{"compound": "Hg0.25Cd0.6875Mg0.0625Te/InSb heterojunction on MgTe(110)", "method": "HSE06 + spin-orbit coupling", "remark": "this method failed a lab check: barrier for electrons", "conduction band offset (second layer relative to the first layer) [eV]": -0.196}
{"compound": "Ga0.5625In0.4375Sb/In0.75Al0.125Ga0.125As0.75Sb0.25 heterojunction on In0.25Al0.75Sb(001)", "method": "HSE06 + spin-orbit coupling", "conduction band offset (second layer relative to the first layer) [eV]": -0.500, "valence band offset (first layer relative to the second layer) [eV]": 0.324, "computed band gap Eg of the first layer [eV]": 0.256, "computed band gap Eg of the second layer [eV]": 0.0811}
{"compound": "GaAs/In0.125Ga0.875As0.375P0.625 heterojunction on GaAs(001)", "method": "HSE06 + spin-orbit coupling", "conduction band offset (second layer relative to the first layer) [eV]": 0.199, "valence band offset (first layer relative to the second layer) [eV]": 0.201, "computed band gap Eg of the first layer [eV]": 1.30, "computed band gap Eg of the second layer [eV]": 1.70}
{"compound": "Ga0.375Al0.625As/In0.0625Al0.1875Ga0.75As0.375P0.625 heterojunction on GaAs(001)", "method": "HSE06 + spin-orbit coupling", "conduction band offset (second layer relative to the first layer) [eV]": -0.0727, "valence band offset (first layer relative to the second layer) [eV]": -0.0428, "computed band gap Eg of the first layer [eV]": 1.95, "computed band gap Eg of the second layer [eV]": 1.84}